Calculated properties

crystal & case & functional & remark & O 1s XPS binding energy shift vs. the mean over O atoms in the defect-free film [eV] \\
\hline
InGaZnO$_{4}$ (amorphous, quench rate = 3 K/ps) & O atom (neighbours In at 2.06 Å (which has 5 O), In at 2.12 Å (5 O), In at 2.20 Å (6 O); 2.49 Å from the defect) at interstitial H (charge -1; as H on metal; nearest metals Zn at 1.7 Å, In at 1.8 Å, In at 2.8 Å, Ga at 3.3 Å and Zn at 3.5 Å) & r2SCAN ΔSCF & not checked against measurements; a learned potential made the glass; usually not the lowest form at this charge; without the cell's charged background, about 0.2 eV higher per unit of positive charge & -0.20 \\